Calculated properties

| formula | case | method | remark | result |
|---|---|---|---|---|
| non-crystalline GeSe | reaction Ge-Se + HCl → Ge-Cl + H-Se of one molecule with one Ge-Se bond, a 2.4 Å bond chosen as representative, in a 96° Ge–Se–Ge bridge, with 2 Se and 2 Ge on the attacked Ge and 2 Ge on the leaving Se | rev-vdW-DF2 on r2SCAN+rVV10 geometries | the same calculation in r2SCAN+rVV10 missed its lab check on reaction energies; a learned potential made the glass; the attacked bond doesn't fully break | overall reaction energy from the free gas molecule and guest-free glass to the product (negative if downhill) 0.83 eV |
| fluorinated wurtzite ZnO(10-10) with 11.9 F/nm² | ligand transfer F* + B(NMe2)3 → NMe2* + BF(NMe2)2, which hands NMe2 to a top Zn atom (originally bonded to 4 F and 1 O), in-plane supercell area: 1.34 nm2 | RPBE//r2SCAN+rVV10 | not checked against measurements; the surface is metastable, as it has a lower form | energy of reaction from isolated reactants to desorbed products, with the surface in its most stable structure found -0.06 eV |
| dissociation of adsorbed Al(N(CH3)2)(Cp) into adsorbed Al(Cp) and N(CH3)2 fragments on the Al/Ru-terminated RuAl(110) surface | - | optB88-vdW//rev-vdW-DF2 | this method puts whole depositions too far uphill; an adsorbate's ring lies on the surface, and has nearly left its metal | reaction energy with each species adsorbed separately 0.65 eV |
| dimer-reconstructed Si(100)-(2×1) surface with each dimer atom capped by one F | etch step Cl(g) → Cl (on the site's own Si), with the surface's Si-Si parted (the first reaction of Cl• near the Si-Si dimer bond of (*Si)2(*SiF)SiF), in-plane supercell area: 1.18 nm2 | HSE06-D3(BJ)//r2SCAN+rVV10 with a CCSD(T) cluster correction | not checked against measurements; the path was followed in a higher electronic state; without the halogen atom's spin-orbit coupling | ΔE from the separated reactants to the product -1.62 eV |
| NH2* → NH* + H* on θ-CuAl2(101) (Al/Cu-terminated) | - | rev-vdW-DF2 | not checked against measurements | reaction energy with each species adsorbed separately 0.02 eV |
| bare anatase TiO2 (101) slab | reaction SiH3* → SiH2* + H* (further dissociation; following SiH3(NiPr2) → SiH3* + NiPr2*; the grafted Si is bonded to one O of the surface), 1.16 nm² simulation cell | RPBE//r2SCAN+rVV10 | not checked against measurements | reaction energy 0.78 eV; best-site reaction energy to the product, among the sites sampled 0.59 eV |
| reaction Ir(MeCp)(cod)* + O* → Ir(cyclo[C(CH2)CHCHCHCH])(cod)* + OH* on Ir(100) | cod: 1,5-cyclooctadiene | r2SCAN+rVV10//rev-vdW-DF2 | this method puts whole depositions too far uphill; an adsorbate's ring lies on the surface, and has nearly left its metal | reaction energy with each species adsorbed separately -4.03 eV |
| reaction AlH(CH3)I* → AlHI* + CH3* on Al/Cu-terminated η2-CuAl(001) (axes b < c < a) | - | optB88-vdW//rev-vdW-DF2 | this method puts whole depositions too far uphill | reaction energy with each species adsorbed separately 0.11 eV |
| N(CH3)3(a) → CH3N(CH2)CH3(a) + H(a) on the Al-terminated (100) face of NiAl | - | RPBE//rev-vdW-DF2 | not checked against measurements | reaction energy with each species adsorbed separately -0.56 eV |
| bare MgO(100) slab | etch step *MgCl + HCl(g) → *MgCl-Cl + H (on 1 O) (HCl splitting its H-Cl bond; once the site has reacted with 1 HCl), lateral cell size: 1.41 nm² | RPBE//r2SCAN+rVV10 | not checked against measurements; other bonds change too | reaction energy ΔEr (product relative to isolated reactants) -0.37 eV |
| hydroxylated rutile SnO2 (110) surface with terminal and bridging OH densities of 4.7 and 4.7 nm⁻² respectively | reaction O-SnMe3* + H2O → O-SnMe2(OH)* + CH4 (co-reactant's ligand exchange; following O-H* + SnMe4 → O-SnMe3* + CH4; the grafted Sn is bonded to one O of the surface), 1.29 nm² simulation cell | RPBE//r2SCAN+rVV10 | not checked against measurements; other bonds change too; sensitive to the slab's thickness | energy change on going from the separated reactants to the separated products -0.86 eV; energy change from separated reactants to products still adsorbed on the surface -0.74 eV; E_des (product) -0.12 eV |
| reaction HCOOH* → HCO* + OH* on Rh(111) precovered with 1.9 (MeCp) per nm² | periodic surface cell of 1.57 square nanometres | RPBE//rev-vdW-DF2 | not checked against measurements | reaction energy with each species adsorbed separately 0.15 eV |
| SiCH3* → CH3* + Si* step on the Si-terminated Mo5Si3(110) slab | - | rev-vdW-DF2 | not checked against measurements | reaction energy with each species adsorbed separately 0.54 eV |
| otherwise H-covered InN(000-1) | reaction CH3* + H* → CH4(g) (recombinative desorption) at two neighbouring top atoms (N-CH3 and N-H), H on three top atoms in four, 1.30 nm² cell | r2SCAN+rVV10 | not checked against measurements; its electronic state is in doubt | reaction energy ΔE before by-product desorption, products adsorbed 3.41 eV; E_des (product) 0.13 eV |
| CH2CH(a) → CH2C(a) + H(a) on the Al-terminated (10-11) face of Ni2Al3 | - | rev-vdW-DF2 | not checked against measurements | reaction energy with each species adsorbed separately -0.27 eV |
| α-cristobalite SiO2(101) with 4.9 single silanols per nm² | reaction O-Mg(C5H5)* + O3 → O-Mg(C5H5O3)* (oxidant's insertion; following O-H* + MgCp2 → O-Mg(C5H5)* + CpH; the grafted Mg is bonded to one O and one OH of the surface), 1.63 nm² cell | HSE06-D3(BJ)//r2SCAN+rVV10 | not checked against measurements; other bonds change too | ΔE_rxn from the separated reactants to the product -2.94 eV |
| MoBr4* + SiCl3* → MoBr3* + SiBrCl3* on the Si-terminated hexagonal MoSi2(10-11) surface | - | optB88-vdW//rev-vdW-DF2 | this method puts whole depositions too far uphill; the surface itself rearranges | reaction energy with each species adsorbed separately 0.28 eV |
| Si3H8* → SiH3SiH2* + SiH3* on tetragonal WSi2(112) (Si-terminated) with 14.5 Si/nm² preadsorbed | periodic surface cell of 1.24 square nanometres | rev-vdW-DF2 | not checked against measurements; the surface itself rearranges; the layer rearranges into a lower form than its reference; an adsorbed state may be short-lived; the search may have missed a lower arrangement of the layer | reaction energy with each species adsorbed separately -1.43 eV |
| the reaction SiH2I* → SiHI* + H* on Si-terminated HfSi(210) (axes b < c < a) | - | rev-vdW-DF2 | not checked against measurements | reaction energy with each species adsorbed separately 0.04 eV |
| Cl-terminated Si0.5Ge0.5(100)-(2×1) with one Cl per dimer atom | etch step (*Si)SiCl3 + *Ge-Cl → *Si-*Ge + SiCl4(g), where the two that stay were already bonded before the step (SiCl4 leaving, with a neighbour's Cl; once the site has reacted with 2 Cl2), Si center with initial d(Si–Cl) = 2.05, 2.05, 2.06 Å and d(Si–Si) = 2.46 Å, breaking the 2.46 Å bond, cell area 1.22 nm² | r2SCAN+rVV10 | not checked against measurements; includes the strain of a crowded layer; may include the relief of strain in an etched pit; one random arrangement of the alloy | reaction energy with the products still on the surface, before desorption -0.69 eV |
| SiH3CH3* → CH3* + SiH3* on C54-TiSi2(111) (Si-terminated) with 3.7 N(CH3)2/nm² preadsorbed | periodic surface cell of 1.36 square nanometres | r2SCAN+rVV10//rev-vdW-DF2 | not checked against measurements | reaction energy with each species adsorbed separately 0.39 eV |
| fluorinated monoclinic HfO2(-111), with 18.3 F per nm² | ligand transfer F* + NbCl5 → Cl* + NbFCl4, which hands Cl to a top Hf atom (originally bonded to 5 F and 3 O), 1.31 nm² cell | r2SCAN+rVV10 | not checked against measurements; the product has a lower form; the starting site has a lower form; the surface is metastable, as it has a lower form | E(separated products) − E(most strongly bound state found) 1.76 eV |
| decomposition of chemisorbed or physisorbed CHC(CH)N to surface-bound CHCCH and N on Co/Si-terminated CoSi2(110) | - | RPBE//rev-vdW-DF2 | not checked against measurements | reaction energy with each species adsorbed separately 1.28 eV |
| non-crystalline HfSiO4 | reaction Si-O + H2S → Si-SH + H-O of one molecule with one Si-O bond, lowest identified by screening such bonds | rev-vdW-DF2 on r2SCAN+rVV10 geometries | the same calculation in r2SCAN+rVV10 missed its lab check on reaction energies; a learned potential made the glass; the search is unsure in glasses with a metal; the attacked bond doesn't fully break | overall reaction energy from the free gas molecule and guest-free glass to the product (negative if downhill) -0.11 eV |